Computed values

TPSS gives AgTl2TaO4 in Cm (remark: doubtful: it includes the strain energy of another functional's geometry) a formation energy per atom of -1.43 eV atom⁻¹.
LDA (VWN) gives Zn3Al in Cmmm an avg. Fermi velocity vF of 13.73 10⁵ m/s.
optB88-vdW gives orthorhombic Au2CuIr6Ta3 in #71 (remark: doubtful: it includes the strain energy of another functional's geometry) a ΔE_mix vs. I4/mmm TaIr2Cu and I4/mmm TaIr2Au of -0.351 meV atom⁻¹.
PET-OMAD-S (machine-learned potential) gives tetragonal NbHf2Ge in #123 (remark: without LO-TO splitting) a highest-frequency Γ mode without LO–TO splitting of 198 cm⁻¹.
mBEEF gives monoclinic AlLaSeS in #6 (remark: doubtful) an average electron effective mass of 0.61 m_0.
LDA predicts that Mg3Cu6AlGa2 in C2/m has a volume per atom of 13.3 Å³/atom.
HSE06 gives tetragonal GaInYSc in #99 (constrained to the LaYInGa lattice) a calculated bandgap energy of 0.00 eV.
rVV10 predicts that tetragonal ScCd2Ge in #123 (constrained to the Mg2ScGe lattice) has a calculated bandgap energy of 0.00 eV.
HSE03 predicts that hexagonal CuNaS in #194 has a second-order elastic constant C13 of 17.47 GPa, a second-order elastic constant C33 of 47.61 GPa, a second-order elastic constant C44 of 16.24 GPa, a VRH Poisson's ratio of 0.272, a polycrystalline longitudinal sound velocity of 4.755 km/s and a S-wave velocity of the polycrystalline material of 2.659 km/s.
MACE-MPA-0 (machine-learned potential) predicts that monoclinic Al2In4NP5 in #6 has a VRH shear modulus G of 33.99 GPa, a Hill Young's modulus EH of 89.69 GPa, a VRH Poisson's ratio of 0.320, a theoretical Vickers hardness (Hv, empirical model) of 5.132 GPa, a polycrystalline longitudinal sound velocity of 5.519 km/s and a S-wave velocity of the polycrystalline material of 2.842 km/s.
PET-MAD-S 1.6 (machine-learned potential) gives monoclinic Au2ScLuO6 in #10 ((100) in-plane biaxial strain of +4.5%, no out-of-plane cell relaxation) a minimum optical phonon frequency ω_min at the Γ point (imaginary modes negative) of 18.81 cm⁻¹.
r²SCAN+rVV10 gives tetragonal CrCu2S4 in #121 (under 8 GPa) a volume strain εV of -14.26 %.
GGA-PBEsol predicts that Li2AgSn in Fm-3m (on the lattice of Rh2AgSn) (remark: doubtful: two programs disagree under PBEsol) has an electron-phonon mass enhancement parameter λ of 0.570.
DD-RSH-CAM predicts that monoclinic lead(II) zirconate in #11 (under 4 GPa) has a calculated minimum direct band gap of 4.564 eV.
r²SCAN+SOC predicts that trigonal AlGa3N3As in #156 has an electronic DOS in a window of about ±0.2 eV centered on the Fermi energy of 0.095 states/eV per atom.
HSE06 gives monoclinic Cu2K6IBr3 in #5 (constrained to the K6Au2IBr3 lattice) a ⟨dNN⟩ of 3.345 angstrom and an average distance from the Cu site to its 6 nearest neighbors of 3.439 angstrom.
r²SCAN+D4 gives tetragonal ZnMgTe2 in #115 a static dielectric constant ε0 of 8.8.
HLE17 predicts that cubic AlKCs2Cl6 in #225 has a calculated minimum direct band gap of 5.681 eV.
GGA-PBEsol predicts that tetragonal Cr2La2O3S2 in #139 (remark: not the ground state) has an electronic DOS in a window of about ±0.2 eV centered on the Fermi energy of 0.498 states/eV per atom, a spin polarization around the Fermi energy of 12.33 % and a max. atomic spin moment ms of 1.494 μ_B.
GGA-PBEsol predicts that rhombohedral RhLiSe2 in #166 has a directional harmonic mean hole mass ⟨1/mh*⟩⁻¹ of 1.795 m_0, a VRH shear modulus G of 25.83 GPa, a Hill Young's modulus EH of 67.57 GPa, a second-order elastic constant C11 of 132.9 GPa and a second-order elastic constant C12 of 53.91 GPa.
r²SCAN+D3(BJ) gives tetragonal Nb2S in #129 a length of lattice vector a of 3.331 angstrom, a unit-cell parameter c of 9.140 angstrom, a density ρ of 7.133 g/cm³ and a ⟨dNN⟩ of 2.565 angstrom.
EV93 predicts that triclinic PbZrCaO5 in #2 has a directional harmonic mean hole mass ⟨1/mh*⟩⁻¹ of 2.460 m_0.
MACE-MPA-0+D3(BJ) (machine-learned potential) gives orthorhombic Au2Ag2TeSe in #35 a volume per atom of 25.0 Å³/atom.
PBEsol+SOC predicts that TaW4Ru in Cmm2 (remark: doubtful: it includes the strain energy of another functional's geometry) has a formation energy per atom of 0.03 eV atom⁻¹.